Computed values

Q: What does HSE06 ΔSCF on r²SCAN+rVV10 geometries give for a C atom (in C12H15Hf; bonded to 3 H and C; one of 2 alike) of the adsorbed product of the step O-Hf(MeCp)2(OMe)* → O-HfH(MeCp)2* + H2C=O (earlier: Hf(MeCp)2Me(OMe) binds at O-H and loses Me as CH4) on α-cristobalite SiO$_{2}$(101) surface with 4.9 single silanol groups per nm² (coverage 0.61 per nm²) (remark: its lab check passed, but had no case like this; the product may have lower forms)?
A: The C 1s core ionization energy (relative to the vacuum level of the surface with no adsorbate, calibrated using one experimental peak) is 290.65 eV.

Q: What does r²SCAN ΔSCF on r²SCAN+rVV10 geometries give for a C atom (bonded to 3 H and C; 2.4 Å above the adsorbate-free surface's top heavy atom) of intact adsorbed Si(OEt)4 on 0.25 ML O(hcp)/Ru(0001)-(2×2) (coverage 0.99 per nm²) (remark: its lab check passed, but had no case like this; the hole is probably overscreened in this small cell)?
A: The C 1s BE (vs. E$_{F}$, one-point calibration to experiment) is 284.85 eV.

Task: estimate the r²SCAN ΔSCF on r²SCAN+rVV10 geometries result for a C atom (bonded to 2 H, C and Ga; C-C 1.52 Å, C-Ga 2.04 Å) of intact adsorbed GaEt3 on clean Si(100)-p(2×2) with buckled dimers (coverage 0.85 per nm²) (remark: its lab check passed, but had no case like this; at best metastable, as a reacted form is lower).
Answer: C 1s core ionization energy (relative to the vacuum level of the surface with no adsorbate, calibrated using one experimental peak) 288.11 eV

Task: estimate the HSE06 ΔSCF on r²SCAN+rVV10 geometries result for a C atom (bonded to 2 H, N and C; one of 3 alike) of intact adsorbed NEt3 on hydroxylated m-HfO$_{2}$($\bar{1}$11) slab with 2.3 singly coordinated and 2.3 bridge-bonded OH groups per nm² of surface (coverage 0.76 per nm²) (remark: its lab check passed, but had no case like this).
Answer: C 1s core ionization energy (relative to the vacuum level of the surface with no adsorbate, calibrated using one experimental peak) 290.63 eV